Computed values

clean Cu(111), reaction Hf(NMe2)4 → C8H23HfN4* + H* (by C-H scission; Hf(NMe2)4 = tetrakis(dimethylamido)hafnium) at a full inhibitor layer of trichloro(propyl)silane (bound by Si(nPr)Cl3 → SiC3H7Cl2* + Cl*; 2.0 per nm²), less one molecule per cell,, 1.48 nm² of surface per supercell by r2SCAN+rVV10 (remark: the inhibitors move aside, over an unknown barrier) -> net Bader charge of the reacting Cu atom at the TS 0.08 e, net Bader charge of the reacting C atom at the TS 0.56 e, net Bader charge of the reacting H atom at the TS -0.22 e